clean W(110) compared with amorphous HfO2 with an OH density of 6.7 nm⁻², initial uptake of tetrakis(dimethylamido)hafnium after the inhibitor iodoethane (100 Pa; a full layer wherever it stays), precursor gas at 10 Pa / transition-state theory on rev-vdW-DF2//r²SCAN+rVV10 (no better than guessing on published processes) (remark: this method missed its lab check on sticking probabilities; first steps on ideal surfaces, not a film's selectivity; one patch of a glass that a learned potential made; the limits are for a further step that takes 1 s or no time; this approach missed its lab check on selectivity; uptake on HfO2 may be too high; uptake on W(110) may be too high) / lower bound on log10(r_uptake on W(110) / r_uptake on HfO2) at 150 °C -16.7 / lower bound on log10(r_uptake on W(110) / r_uptake on HfO2) at 250 °C -15.5 / lower bound on log10(r_uptake on W(110) / r_uptake on HfO2) at 350 °C -14.6 / upper estimate of log10 of the uptake rate on W(110) relative to HfO2 at 150 °C -14.6 / upper estimate of log10 of the uptake rate on W(110) relative to HfO2 at 250 °C -13.9 / upper estimate of log10 of the uptake rate on W(110) relative to HfO2 at 350 °C -13.2